With r2SCAN+rVV10, we obtain for C20H40Ag2N2O6S8 (space group No. 2) a formation enthalpy of -0.16 eV per atom.
Calculations on LaPd2Si3 (space group No. 139) with DFT (r2SCAN) yield a formation enthalpy of -0.71 eV per atom.